| Formula | Space group | Case | Functional | Calculated Eg [eV] |
|---|---|---|---|---|
| BaAgBi | P6̄m2 | (112̄0)-oriented surface, 9.7 Å film | vdW-DF2 | 0.0 |
| Ga3BN3P | P3m1 | (11-20) surface, 6.4 Å film | vdW-DF2 | 1.1 |
| Pt₄In | I4/m | (100)-oriented surface, 12.5 Å film | HISS | 0.0 |
| Na6TeSeH2 | Fm-3m | - | HSE06 | 3.6 |
| SrCaSn | - | (110) slab, about 11 Å thick, with Mg for the outermost Ca | N12-SX | 0.7 |
| Hf₂ZrCoCu₂Al₃ | Amm2 | (110)-oriented surface, 3.7 Å film | HSE06 | 0.2 |
| NbW₂S₃Te₂Se | Cm | - | HSE06+D3(BJ) | 0.0 |
| LaRhIn₂ | Cmcm | - | r²SCAN | 0.0 |
| Ta₄C₅ | I4/m | - | PBEsol | 0.0 |
| Mo₂CrRuN₄ | P3̄m1 | (101̄0)-oriented surface, 7.3 Å film | r²SCAN | 0.0 |
| NpOs₂Si₂ | I4/mmm | (100)-oriented surface, 6.2 Å film | HSE06 | 0.0 |
| Mn₃Fe | I4/mmm | (100)-oriented surface, 3.5 Å film | HSE06 | 0.0 |